crystal	case	functional	remark	ideal strength in tension, taken as the highest normal stress [GPa]
(101̄1)[12̄10] symmetric tilt grain boundary in hcp Ru	T = 0 K, tension ⊥ GB, fixed transverse cell, 28-site bicrystal, min. width 2.7 Å, GB–GB distance 14 Å, E_cut = 450 eV	r2SCAN	not checked against measurements; usually a few % past an instability	40.4
substitutional zinc impurity at the Σ5 (210)[001] symmetric tilt grain boundary in face-centered cubic copper	zinc at an areal density of one atom per 0.14 nm² of interface, tensile loading normal to the interface at 0 K, no transverse strain allowed, 30-site bicrystal with a minimum width of 3.6 Å and interfaces 12 Å apart	r2SCAN	not checked against measurements; usually a few % past an instability	18.4